Calculated properties

[r2SCAN+rVV10] Bi16CrMoSb14Te48 in Cm: largest atomic moment = 3.23 μB, magnetisation = 0.00 T, lead of parallel spins over the best other order = -15 meV per magnetic atom
[DFT (r2SCAN)] MnIrTe in F4̄3m: largest atomic moment = 3.97 μB, magnetisation = 0.81 T, size of the spin polarisation at Fermi level = 81 %, lead of parallel spins over the best other order = 20 meV per magnetic atom
[DFT (r2SCAN)] Fe₂RuHg in P4₂/mcm: largest atomic moment = 2.90 μB, magnetisation = 1.33 T, size of the spin polarisation at Fermi level = 20 %, lead of parallel spins over the best other order = 57 meV per magnetic atom
[DFT (r2SCAN)] Cr₇C₅ in C2/m (remark: the magnetic order is undecided): largest atomic moment = 2.29 μB, size of the spin polarisation at Fermi level = 13 %
[hybrid DFT (HSE06)] SrMn₃InAl₇Te₁₆ in P1: largest atomic moment = 4.53 μB, magnetisation = 0.00 T
[r2SCAN+U] Mo2O3 in R-3c: largest atomic moment = 1.70 μB, magnetisation = 0.00 T, lead of parallel spins over the best other order = -203 meV per magnetic atom
[DFT (r2SCAN)] triiron aluminide in Fm3̄m: largest atomic moment = 2.64 μB, magnetisation = 1.79 T, size of the spin polarisation at Fermi level = 71 %, lead of parallel spins over the best other order = 121 meV per magnetic atom; vs experimental value: ordered moment = 2.14 μB (ordered bcc, for Fe, Fe site with eight Fe neighbours), saturation magnetisation = 1.1 T (293 K)
[r2SCAN+U] NaCa₇Ni₁₅O₂₀(PO₆)(O₂)₇ in Pm (remark: the magnetic order is undecided): largest atomic moment = 1.58 μB, magnetisation = 0.26 T, size of the spin polarisation at Fermi level = 15 %, lead of parallel spins over the best other order = -0.5 meV per magnetic atom